Simulation summary

- monoclinic ZrO2 in P21/c, Ag on Zr's site, charge +2, spin 1/2, about C1 symmetry, nucleus: Ag with 6 O at 1.96 to 2.10 Å, part of the defect, 2.87 Å from the atom with the most spin: DD-PBE0 on HSE06 geometries (remark: transition-metal guests' couplings missed their lab check; a lower, rearranged state exists) isotropic ¹⁰⁷Ag hyperfine coupling a 2.77 MHz, axial ¹⁰⁷Ag hyperfine coupling b (A∥ = a + 2b) -0.21 MHz